At the DFT-r2SCAN level, LaOsSi3 (I4mm) (-2% biaxial strain in the (001) plane) shows a perpendicular strain ε⊥ along the (001) normal of 1.424 %.
According to DFT-PBEsol, Si5C3 (Amm2) (at 12 GPa) has a unit-cell edge length a of 2.716 Å, a cell parameter along the b axis of 6.387 Å, a c-axis length of 10.42 Å, a mass density of 3.243 g/cm³, an avg. NN distance rNN of 1.798 Å and a smallest first-neighbour distance of silicon of 1.826 Å.
According to DFT-PBEsol, TaTiW2 (P2/m) has an electrical resistivity at 300 K of 16.1 micro-ohm cm.
According to DFT-HSE06, BaAu2GaGe (I-4m2) (-2.25% biaxial strain in the (110) plane) has a computed energy gap of 0.00 eV.